Relaxed structures from a DFT study of these cases:
- C on O's site with added H near the interface of amorphous SiO2 on β-Ga2O3(-201)
- C on O's site near the interface of amorphous SiO2 on β-Ga2O3(-201)

They can include metastable forms and reference structures, such as a clean host or a free molecule. Learned potentials proposed many of the starting structures, and made any amorphous part.

A periodic cell (CGa60HO155Si33, charge +1, net moment 2 μB), relaxed in r2SCAN:
250
Lattice="10.5862 0 0 0.3246 10.5813 0 0 0 27.0751" pbc="T T T"
Ga 4.101 6.829 0.301
Ga 7.995 0.595 0.367
Ga 10.266 2.892 0.635
Ga 1.763 4.763 0.686
O 9.783 1.11 0.837
O 3.515 5.164 0.858
O 5.825 7.173 0.899
O 8.054 9.395 0.89
O 8.975 6.543 1.05
O 1.424 3.033 1.134
O 2.068 0.332 1.22
Ga 6.38 8.84 1.309
O 10.769 8.887 1.26
O 6.946 1.639 1.412
O 3.04 7.997 1.38
O 4.115 2.38 1.477
O 6.296 4.478 1.46
O 5.138 10.111 1.514
O 9.075 3.861 1.576
O 0.839 5.975 1.692
Ga 4.561 4.088 2.217
Ga 0.155 0.08 2.271
Ga 5.319 1.212 2.332
Ga 7.444 3.238 2.298
Ga 6.586 6.108 2.326
Ga 9.04 8.455 2.261
Ga 2.476 2.094 2.407
Ga 1.484 7.545 2.423
Ga 3.528 9.606 2.405
Ga 9.697 5.462 2.532
O 7.204 8 2.973
O 0.792 1.518 3.321
O 1.715 9.308 3.324
O 9.529 10.051 3.26
O 2.988 3.671 3.417
O 7.96 5.321 3.447
O 5.087 5.676 3.397
O 10.048 7.288 3.414
O 3.488 0.738 3.456
O 5.783 2.873 3.453
O 6.361 0.103 3.642
O 8.528 2.283 3.659
O 10.715 4.386 3.744
O 4.534 8.544 3.683
O 2.317 6.54 3.799
Ga 8.035 0.604 4.155
Ga 10.228 2.683 4.188
Ga 1.846 4.817 4.229
Ga 4.047 6.873 4.258
Ga 6.199 9.042 4.252
Ga 1.557 9.406 5.209
Ga 3.416 0.932 5.293
Ga 5.591 3.081 5.255
Ga 7.775 5.228 5.284
Ga 9.942 7.316 5.275
O 5.088 1.411 5.878
O 7.276 3.561 5.863
O 9.459 5.656 5.903
O 1.027 7.771 5.873
O 3.216 9.843 5.865
O 0.066 0.023 5.992
O 7.897 0.716 6.045
O 6.587 6.418 6.028
O 8.732 8.506 5.996
O 2.261 2.137 6.08
O 10.093 2.804 6.069
O 4.44 4.25 6.09
O 1.676 4.911 6.102
O 3.853 7.031 6.108
O 6.024 9.171 6.084
Ga 0.71 1.543 7.048
Ga 8.302 2.46 7.044
Ga 9.405 10.028 7.003
Ga 6.096 0.36 7.107
Ga 2.889 3.669 7.107
Ga 10.506 4.543 7.098
Ga 5.055 5.794 7.089
Ga 2.085 6.661 7.078
Ga 7.204 7.927 7.098
Ga 4.242 8.801 7.112
O 9.529 1.188 8.052
O 6.752 1.898 8.139
O 3.275 5.412 8.116
O 0.541 6.073 8.145
O 5.457 7.559 8.093
O 2.702 8.184 8.126
O 7.623 9.695 8.087
O 4.864 10.354 8.134
O 1.09 3.31 8.161
O 8.942 3.953 8.152
O 1.684 0.488 8.349
O 6.084 4.737 8.337
O 8.244 6.836 8.313
O 10.411 8.965 8.272
O 3.886 2.615 8.391
Ga 9.945 7.281 8.829
Ga 5.561 3.078 8.944
Ga 7.774 5.158 8.894
Ga 1.531 9.369 8.861
Ga 3.372 0.936 8.979
H 7.786 2.505 9.826
Ga 9.566 1.17 9.872
Ga 5.27 7.705 9.943
Ga 7.421 9.849 9.942
Ga 0.957 3.457 10.023
Ga 3.117 5.552 9.959
O 6.984 8.129 10.437
O 9.157 10.226 10.447
O 4.804 6.009 10.471
O 0.483 1.784 10.62
O 2.63 3.907 10.626
O 9.82 7.304 10.695
O 4.184 8.949 10.683
O 1.311 9.447 10.707
O 3.174 1.156 10.808
O 5.583 3.25 10.832
O 7.646 5.223 10.781
O 2.018 6.794 10.758
O 6.014 0.394 10.877
C 8.138 2.466 10.868
O 10.361 4.562 10.974
Ga 7.984 7.036 11.596
Ga 10.236 9.156 11.647
Ga 0.5 6.184 11.691
Ga 2.701 8.377 11.742
Ga 5.721 4.96 11.77
Ga 1.51 0.708 11.955
Ga 3.558 2.814 12.005
Ga 8.766 4.118 12.031
Ga 4.665 10.463 11.961
Ga 6.425 1.86 12.099
O 8.664 8.628 12.498
O 6.377 6.472 12.64
O 10.398 0.162 12.678
O 2.947 10 12.714
O 4.755 1.593 12.832
O 4.215 4.427 12.842
O 0.699 7.861 12.841
O 1.952 2.314 12.954
O 1.425 5.17 13.02
O 8.967 5.918 12.96
O 3.647 7.284 12.999
O 6.979 3.66 13.199
O 5.679 9.375 13.191
O 7.515 0.73 13.379
O 9.692 3.006 13.357
Ga 9.254 1.236 13.54
Ga 7.451 9.488 13.523
Ga 3.105 5.683 13.604
Ga 0.847 3.551 13.721
Ga 5.373 7.629 13.721
Si 8.398 6.575 14.423
O 7.363 7.844 14.536
Si 0.548 7.88 14.472
Si 6.967 3.885 14.848
O 9.759 7.236 15.046
O 0.848 9.39 14.951
O 1.653 6.872 15.08
O 7.788 5.257 15.178
O 0.713 4.194 15.434
O 4.806 7.223 15.4
O 9.327 0.553 15.503
O 7.644 2.559 15.531
O 5.486 3.986 15.513
O 3.123 5.152 15.636
Si 1.485 5.493 15.95
Si 0.535 10.464 16.1
O 1.19 1.15 16.294
Si 8.097 1.295 16.409
O 3.235 2.797 16.418
Si 4.163 4.11 16.413
Si 4.84 8.03 16.756
O 3.905 9.385 16.822
O 6.912 0.297 16.853
O 6.375 8.463 17.129
Si 2.141 2.023 17.318
O 0.935 5.919 17.378
O 0.427 9.609 17.441
O 8.933 1.704 17.707
O 4.446 4.587 17.935
O 4.231 7.157 17.997
Si 6.762 9.763 17.994
O 3.05 1.075 18.227
O 8.097 4.122 18.166
O 1.292 2.962 18.329
Si 3.814 10.12 18.28
O 9.121 6.418 18.686
Si 4.848 5.917 18.817
O 6.455 6.108 18.784
Si 10.741 6.272 18.756
O 5.374 10.129 18.803
Si 8.455 2.716 18.872
Si 0.966 9.23 18.938
O 8.004 9.509 19.006
Si 7.882 5.449 19.084
O 2.558 9.463 19.099
O 0.723 7.677 19.262
O 7.079 2.166 19.53
Si 0.621 3.456 19.739
O 0.523 5.069 19.752
O 9.718 2.823 19.862
O 10.539 10.113 19.852
O 4.287 5.91 20.331
Si 8.991 9.785 20.277
O 7.881 4.956 20.622
Si 6.917 1.547 21.036
O 8.066 0.431 21.113
O 1.42 3.055 21.055
O 5.452 0.9 21.235
O 9.1 8.537 21.302
O 3.292 10.298 21.712
Si 4.378 5.599 21.942
Si 7.283 4.348 22.01
O 7.307 2.729 22.058
Si 4.125 0.817 22.16
O 3.537 2.301 22.226
O 5.721 4.725 22.152
O 3.018 4.806 22.345
Si 2.331 3.344 22.358
O 0.878 8.793 22.534
Si 9.818 8.65 22.764
Si 2.154 9.784 22.819
O 4.51 6.885 22.92
O 8.257 4.916 23.155
O 1.183 0.59 23.308
O 9.265 10.002 23.485
O 9.315 7.339 23.571
O 4.591 0.471 23.666
O 1.44 3.109 23.717
O 3.066 9.191 24.01
Si 8.261 6.214 24.124
O 6.724 6.634 24.246
Si 0.9 1.731 24.394
Si 5.211 7.168 24.391
Si 4.404 9.888 24.645
O 9.905 1.605 24.731
O 5.512 8.743 24.704
Si 8.984 0.24 24.879
O 8.713 5.789 25.599
O 4.268 6.634 25.577
O 7.664 0.713 25.651
O 1.64 1.441 25.823
O 9.926 9.697 25.896
O 4.069 10.503 26.107
O 0.234 7.225 26.299
O 1.804 9.377 26.322
Si 2.247 0.179 26.66
O 10.713 4.629 26.706
Si 0.372 8.778 26.681
Si 9.787 6.037 26.756

A periodic cell (CGa60HO155Si33, charge +3), relaxed in r2SCAN:
250
Lattice="10.5862 0 0 0.3246 10.5813 0 0 0 27.0751" pbc="T T T"
Ga 7.992 0.561 0.315
Ga 4.108 6.767 0.259
Ga 10.261 2.872 0.571
Ga 1.762 4.729 0.648
O 9.764 1.098 0.815
O 8.054 9.362 0.845
O 3.506 5.128 0.872
O 5.818 7.126 0.881
O 8.997 6.545 1.033
O 2.051 0.326 1.201
O 1.391 3.028 1.16
Ga 6.378 8.8 1.214
O 10.778 8.871 1.223
O 3.043 7.952 1.334
O 6.941 1.597 1.377
O 4.096 2.348 1.449
O 6.29 4.454 1.437
O 9.076 3.837 1.542
O 5.134 10.067 1.461
O 0.842 5.929 1.681
Ga 0.14 0.059 2.22
Ga 7.44 3.204 2.231
Ga 4.555 4.048 2.188
Ga 9.041 8.407 2.2
Ga 5.306 1.173 2.267
Ga 6.579 6.08 2.31
Ga 3.519 9.569 2.333
Ga 2.46 2.058 2.383
Ga 1.484 7.514 2.361
Ga 9.692 5.43 2.493
O 7.198 7.968 2.932
O 9.517 10.012 3.212
O 0.776 1.473 3.315
O 1.718 9.26 3.273
O 3.472 0.69 3.414
O 5.772 2.837 3.409
O 2.991 3.62 3.43
O 7.963 5.303 3.431
O 5.094 5.63 3.402
O 10.047 7.257 3.393
O 6.325 0.087 3.614
O 8.495 2.272 3.628
O 10.683 4.375 3.75
O 4.502 8.527 3.665
O 2.293 6.524 3.789
Ga 8.017 0.576 4.063
Ga 10.202 2.659 4.121
Ga 1.83 4.789 4.168
Ga 4.034 6.843 4.198
Ga 6.187 9.007 4.174
Ga 1.566 9.323 5.127
Ga 3.395 0.882 5.233
Ga 5.579 3.034 5.195
Ga 9.947 7.237 5.235
Ga 7.768 5.163 5.252
O 5.051 1.375 5.851
O 7.25 3.514 5.87
O 9.431 5.612 5.936
O 1.012 7.729 5.889
O 3.18 9.811 5.872
O 0.396 10.509 5.916
O 7.894 0.65 5.969
O 2.228 2.074 6.044
O 10.059 2.761 6.028
O 6.597 6.351 6.041
O 8.741 8.4 6.015
O 6.027 9.116 6.031
O 4.447 4.17 6.119
O 1.651 4.872 6.072
O 3.858 6.986 6.068
Ga 0.666 1.473 6.911
Ga 9.402 9.967 6.895
Ga 6.096 0.283 6.993
Ga 8.305 2.385 7.013
Ga 5.048 5.749 7.045
Ga 2.079 6.59 7.016
Ga 4.265 8.748 7.024
Ga 2.831 3.621 7.051
Ga 10.477 4.494 7.086
Ga 7.209 7.853 7.081
O 9.566 1.07 7.961
O 6.752 1.8 8.048
O 7.63 9.647 8.025
O 1.049 3.285 8.14
O 3.259 5.38 8.077
O 5.468 7.542 8.065
O 2.76 8.084 8.117
O 4.831 10.304 8.101
O 8.931 3.863 8.177
O 0.525 6.04 8.177
O 3.784 2.557 8.333
O 10.379 8.938 8.299
O 1.565 0.447 8.4
O 6.044 4.712 8.357
O 8.178 6.761 8.428
Ga 5.509 2.994 8.654
Ga 9.896 7.236 8.832
Ga 1.567 9.22 8.772
Ga 3.329 0.878 8.94
Ga 7.753 5.036 8.915
Ga 10.171 0.638 9.622
Ga 7.475 9.972 9.83
Ga 3.074 5.605 9.889
Ga 5.272 7.792 9.882
Ga 0.857 3.493 9.985
H 7.395 2.054 10.387
O 4.772 6.076 10.415
O 6.954 8.297 10.46
O 9.105 10.424 10.519
O 5.95 0.601 10.646
O 5.527 2.936 10.576
O 2.555 3.976 10.588
O 1.103 9.696 10.56
O 0.368 1.872 10.682
O 1.997 6.919 10.704
O 9.747 7.359 10.738
O 4.165 8.995 10.692
O 3.146 1.17 10.795
O 7.539 4.949 10.872
C 6.48 1.909 10.965
O 10.305 4.65 11.009
Ga 5.731 5.089 11.669
Ga 0.518 6.269 11.676
Ga 7.956 7.244 11.652
Ga 10.168 9.26 11.677
Ga 2.734 8.356 11.79
Ga 3.524 2.825 11.879
Ga 1.453 0.784 11.953
Ga 4.598 10.51 11.969
Ga 8.791 4.339 12.18
O 6.38 6.583 12.572
O 8.637 8.757 12.583
O 10.388 0.201 12.749
O 4.31 4.406 12.709
O 2.867 10.004 12.665
O 0.722 7.95 12.819
O 4.597 1.588 12.939
Ga 6.369 2.007 12.907
O 1.945 2.371 12.921
O 1.484 5.214 12.953
O 8.933 6.049 13.029
O 3.684 7.246 12.983
O 5.689 9.441 13.158
O 9.658 3.035 13.267
O 7.032 3.722 13.448
Ga 3.173 5.63 13.595
O 7.518 0.751 13.744
Ga 9.297 1.257 13.674
Ga 0.844 3.613 13.66
Ga 5.366 7.689 13.733
Ga 7.429 9.531 13.686
Si 8.439 6.686 14.527
Si 0.607 7.981 14.473
O 7.323 7.877 14.582
O 1.654 6.903 15.044
O 0.953 9.472 14.96
Si 7.066 4.002 15.098
O 9.78 7.426 15.056
O 7.898 5.374 15.328
O 0.68 4.267 15.352
O 4.784 7.306 15.402
O 9.44 0.645 15.572
O 5.548 4.097 15.639
O 3.135 5.161 15.575
O 7.742 2.655 15.707
Si 1.484 5.531 15.923
Si 0.646 10.508 16.153
O 1.308 1.177 16.346
O 3.282 2.853 16.449
Si 8.197 1.334 16.526
Si 4.17 4.183 16.477
Si 4.866 8.102 16.776
O 3.946 9.463 16.848
O 6.996 0.329 16.88
O 6.418 8.517 17.09
Si 2.228 2.06 17.387
O 0.956 5.924 17.36
O 0.491 9.622 17.456
O 9.041 1.701 17.82
O 4.386 4.684 17.985
O 4.288 7.236 18.026
Si 6.824 9.777 18.012
O 8.199 4.141 18.189
O 3.171 1.143 18.287
Si 3.879 10.17 18.329
O 1.34 2.99 18.358
O 6.498 6.105 18.747
O 9.177 6.442 18.71
Si 0.211 6.292 18.773
O 5.445 10.13 18.831
Si 4.886 5.992 18.861
Si 8.542 2.755 18.952
Si 1.018 9.259 18.97
O 8.07 9.489 18.992
Si 7.932 5.471 19.101
O 2.605 9.529 19.123
O 0.805 7.695 19.25
O 7.138 2.219 19.549
Si 0.707 3.489 19.79
O 0.613 5.102 19.767
O 9.797 2.876 19.947
O 10.572 10.133 19.866
Si 9.023 9.79 20.288
O 4.345 5.992 20.371
O 7.896 4.975 20.63
Si 6.932 1.579 21.044
O 8.046 0.423 21.101
O 1.559 3.065 21.061
O 5.436 1.002 21.199
O 9.145 8.531 21.291
O 3.305 10.37 21.723
Si 7.309 4.366 22.028
Si 4.418 5.642 21.981
O 7.345 2.746 22.073
Si 4.17 0.842 22.199
O 5.751 4.751 22.174
O 3.577 2.309 22.442
Si 2.382 3.372 22.424
O 3.063 4.836 22.374
O 0.92 8.825 22.521
Si 9.866 8.655 22.753
Si 2.184 9.824 22.829
O 4.549 6.934 22.948
O 8.289 4.941 23.159
O 1.2 0.61 23.357
O 9.287 10.008 23.45
O 4.752 0.349 23.621
O 9.38 7.347 23.572
O 1.401 3.158 23.724
O 3.107 9.21 24
Si 8.298 6.247 24.112
O 6.775 6.716 24.22
Si 0.864 1.777 24.395
Si 5.24 7.156 24.432
O 9.865 1.632 24.703
Si 4.434 9.894 24.666
Si 8.979 0.243 24.842
O 5.462 8.702 24.925
O 7.645 0.683 25.611
O 8.719 5.809 25.595
O 4.307 6.488 25.559
O 1.552 1.507 25.862
O 9.937 9.705 25.866
O 3.716 0.06 26.053
O 0.27 7.221 26.282
O 1.82 9.404 26.291
Si 2.221 0.232 26.628
Si 0.391 8.784 26.637
O 10.721 4.617 26.673
Si 9.81 6.04 26.729

A periodic cell (CGa60HO155Si33, charge +4, net moment 1 μB), relaxed in r2SCAN:
250
Lattice="10.5862 0 0 0.3246 10.5813 0 0 0 27.0751" pbc="T T T"
Ga 4.106 6.756 0.247
Ga 7.992 0.554 0.3
Ga 10.265 2.866 0.547
Ga 1.762 4.724 0.637
O 9.76 1.096 0.814
O 8.052 9.357 0.839
O 3.504 5.123 0.882
O 5.812 7.115 0.884
O 8.999 6.54 1.025
O 2.047 0.326 1.2
O 1.383 3.032 1.175
Ga 6.376 8.792 1.184
O 10.778 8.866 1.217
O 3.046 7.943 1.329
O 6.944 1.584 1.375
O 4.09 2.342 1.445
O 6.288 4.451 1.436
O 9.085 3.824 1.542
O 5.133 10.057 1.454
O 0.848 5.918 1.684
Ga 0.138 0.056 2.208
Ga 5.305 1.164 2.249
Ga 7.441 3.197 2.21
Ga 4.554 4.04 2.18
Ga 9.039 8.401 2.188
Ga 6.577 6.076 2.31
Ga 1.482 7.51 2.346
Ga 3.515 9.562 2.317
Ga 2.457 2.052 2.38
Ga 9.694 5.426 2.476
O 7.195 7.963 2.928
O 9.515 10.007 3.205
O 0.772 1.465 3.32
O 1.719 9.252 3.267
O 3.467 0.681 3.412
O 5.767 2.829 3.398
O 2.997 3.606 3.448
O 7.965 5.303 3.428
O 5.1 5.617 3.418
O 10.048 7.254 3.387
O 6.31 0.092 3.62
O 8.477 2.278 3.632
O 4.49 8.53 3.673
O 10.675 4.386 3.756
O 2.287 6.526 3.794
Ga 8.011 0.572 4.038
Ga 10.193 2.665 4.085
Ga 1.828 4.787 4.151
Ga 4.032 6.839 4.184
Ga 6.183 9.003 4.156
Ga 1.577 9.3 5.114
Ga 3.4 0.865 5.225
Ga 5.577 3.02 5.174
Ga 7.768 5.151 5.24
Ga 9.954 7.219 5.221
O 5.046 1.372 5.867
O 7.238 3.509 5.878
O 9.423 5.606 5.944
O 1.011 7.718 5.899
O 3.174 9.806 5.89
O 0.403 10.485 5.909
O 7.895 0.634 5.953
O 10.059 2.763 6.007
O 8.752 8.377 6.022
O 6.031 9.109 6.028
O 2.24 2.044 6.074
O 1.657 4.858 6.07
O 6.599 6.331 6.054
O 3.863 6.971 6.066
O 4.475 4.122 6.181
Ga 0.65 1.46 6.859
Ga 9.41 9.95 6.872
Ga 6.107 0.264 6.972
Ga 8.31 2.376 6.985
Ga 5.047 5.747 7.046
Ga 2.084 6.576 7.006
Ga 4.27 8.74 7.018
Ga 2.817 3.609 7.059
Ga 10.474 4.486 7.076
Ga 7.215 7.834 7.07
O 9.56 1.077 7.923
O 6.762 1.776 8.042
O 7.651 9.637 8.011
O 1.041 3.276 8.143
O 3.262 5.369 8.078
O 5.478 7.553 8.068
O 2.777 8.065 8.125
O 4.826 10.303 8.121
O 8.925 3.851 8.181
O 0.529 6.025 8.178
O 10.386 8.933 8.321
O 3.761 2.553 8.377
O 6.031 4.718 8.391
O 8.174 6.756 8.448
O 1.507 0.427 8.467
Ga 5.502 2.991 8.519
Ga 9.9 7.22 8.827
Ga 1.572 9.166 8.808
Ga 7.751 5.027 8.92
Ga 3.309 0.863 8.956
Ga 10.257 0.687 9.547
Ga 7.607 9.923 9.809
Ga 3.09 5.619 9.881
Ga 5.277 7.841 9.875
Ga 0.861 3.507 9.978
O 4.782 6.12 10.412
O 5.626 2.846 10.527
O 6.969 8.32 10.47
O 9.227 10.426 10.474
H 7.55 2.061 10.618
O 2.561 3.986 10.585
O 1.231 9.563 10.645
O 6.095 0.595 10.67
O 0.404 1.873 10.693
O 2.002 6.901 10.696
O 9.754 7.356 10.741
O 4.174 9.029 10.72
O 3.168 1.178 10.823
C 6.491 1.868 10.845
O 7.519 4.941 10.895
O 10.309 4.656 11.003
Ga 5.73 5.187 11.695
Ga 0.534 6.271 11.673
Ga 7.983 7.271 11.66
Ga 10.216 9.267 11.682
Ga 2.673 8.403 11.761
Ga 3.466 2.87 11.889
Ga 1.456 0.802 11.999
Ga 4.547 10.495 12.013
Ga 8.812 4.369 12.172
O 6.391 6.65 12.588
O 8.653 8.802 12.56
O 4.319 4.431 12.69
O 2.862 10.027 12.728
O 10.396 0.219 12.757
O 0.722 7.943 12.833
O 4.601 1.619 12.899
Ga 6.315 2.047 13.039
O 1.945 2.39 12.956
O 1.498 5.216 12.952
O 8.925 6.067 13.036
O 3.675 7.28 12.954
O 5.698 9.494 13.179
O 9.66 3.06 13.27
O 7.017 3.722 13.451
O 7.529 0.783 13.646
Ga 3.168 5.681 13.618
Ga 9.318 1.282 13.693
Ga 0.842 3.641 13.693
Ga 5.338 7.74 13.731
Ga 7.448 9.543 13.682
Si 8.44 6.701 14.541
Si 0.613 7.98 14.488
O 7.345 7.91 14.588
O 1.674 6.905 15.042
O 0.942 9.476 14.963
Si 7.062 4.009 15.122
O 9.793 7.41 15.072
O 7.884 5.384 15.325
O 0.67 4.293 15.375
O 4.779 7.314 15.388
O 9.418 0.64 15.562
O 5.538 4.082 15.636
O 3.139 5.165 15.58
O 7.73 2.639 15.684
Si 1.492 5.546 15.947
Si 0.636 10.508 16.161
O 1.284 1.188 16.339
O 3.266 2.851 16.437
Si 8.187 1.331 16.539
Si 4.162 4.175 16.488
Si 4.854 8.1 16.776
O 3.93 9.456 16.846
O 6.983 0.326 16.868
O 6.406 8.516 17.084
Si 2.212 2.063 17.387
O 0.967 5.955 17.375
O 0.479 9.622 17.46
O 9.04 1.71 17.816
O 4.386 4.671 17.991
O 4.274 7.217 18.008
Si 6.812 9.773 18.012
O 8.185 4.139 18.177
O 3.16 1.14 18.274
Si 3.865 10.168 18.329
O 1.333 2.999 18.355
O 6.491 6.107 18.739
O 9.172 6.436 18.705
Si 0.205 6.301 18.792
O 5.433 10.127 18.825
Si 4.88 5.988 18.865
Si 8.536 2.761 18.956
Si 1.003 9.267 18.984
O 8.064 9.492 18.982
Si 7.923 5.47 19.097
O 2.591 9.532 19.122
O 0.786 7.707 19.271
O 7.133 2.213 19.541
Si 0.706 3.492 19.797
O 0.614 5.105 19.773
O 9.794 2.883 19.945
O 10.554 10.15 19.865
Si 9.007 9.792 20.29
O 4.336 5.997 20.371
O 7.886 4.965 20.62
Si 6.912 1.58 21.04
O 8.016 0.415 21.103
O 1.563 3.058 21.059
O 5.41 1.019 21.184
O 9.139 8.528 21.283
O 3.288 10.378 21.721
Si 7.297 4.364 22.025
Si 4.407 5.644 21.983
O 7.333 2.746 22.067
Si 4.159 0.842 22.201
O 5.741 4.753 22.168
Si 2.375 3.371 22.431
O 3.054 4.836 22.373
O 3.566 2.304 22.474
O 0.913 8.827 22.512
Si 9.861 8.653 22.746
Si 2.175 9.825 22.83
O 4.542 6.936 22.95
O 8.278 4.944 23.15
O 1.191 0.605 23.375
O 9.281 10.006 23.442
O 4.762 0.323 23.605
O 9.379 7.346 23.567
O 1.381 3.163 23.723
O 3.101 9.206 23.996
Si 8.291 6.249 24.103
O 6.773 6.73 24.218
Si 0.847 1.783 24.396
Si 5.232 7.151 24.434
O 9.846 1.635 24.702
Si 4.426 9.892 24.663
Si 8.968 0.241 24.831
O 5.436 8.692 24.96
O 7.632 0.672 25.603
O 8.715 5.805 25.586
O 4.306 6.459 25.555
O 1.522 1.522 25.875
O 9.93 9.707 25.863
O 3.702 0.084 26.037
O 0.271 7.219 26.278
O 1.816 9.409 26.29
Si 2.209 0.243 26.62
Si 0.388 8.784 26.627
O 10.721 4.614 26.666
Si 9.808 6.039 26.713
